Simulation summary

Calculations on an O atom (neighbours In at 2.11 Å (which has 5 O), In at 2.23 Å (6 O), In at 2.25 Å (6 O), In at 2.33 Å (4 O); 3.52 Å from the defect) at an O vacancy (charge +1; the missing O was bonded to 3 In; nearest metals In at 2.1 Å, In at 2.3 Å, In at 2.4 Å, Ga at 3.6 Å and Zn at 3.7 Å) in a-InGaZnO4 at a low density of 5.53 g/cm³ with LAK on r²SCAN geometries (remark: a learned potential made the glass; this form is never the stable one in HSE06) yield a net s spin on the atom (in its PAW sphere) of 0.007 electrons and a net p spin on the atom (in its PAW sphere) of 0.042 electrons.